r²SCAN predicts that an O atom (bonded to 2 In and 1 Ga; to 3 In and 1 Ga without the defect; 3.29 Å from the defect) at an O vacancy holding one H (charge +1; as H on metal; the missing O was bonded to 2 In, 1 Ga and 1 Zn; nearest metals Zn at 2.1 Å, Ga at 2.2 Å, In at 2.6 Å, In at 2.7 Å and Ga at 3.3 Å) in low-density a-InGaZnO4 model with ρ = 4.75 g·cm⁻³ (remark: such values missed their lab check; a learned potential made the glass) has a quadrupole coupling C_Q of ¹⁷O of 2.35 MHz and a field-gradient asymmetry η of 0.69.